First-principles data

Task: estimate the r2SCAN+rVV10 result for HCOOH adsorbed on the hydroxylated monoclinic ZrO2 (-111) surface (4.5 bridging OH/nm²) (coverage 0.75 per nm², intact) (remark: at best metastable, as a reacted form is lower in r2SCAN+rVV10; a bond of the surface opens).
Answer: shortest bond from adsorbate O to surface Zr 2.13 Å, shortest bond from adsorbate C to surface O 1.44 Å, shortest hydrogen bond (O-H···O, from the adsorbate's H to the acceptor) 1.80 Å, largest change in C-O bond length on adsorption 0.145 Å, largest change in O-H bond length on adsorption 0.014 Å and largest change in C-H bond length on adsorption 0.003 Å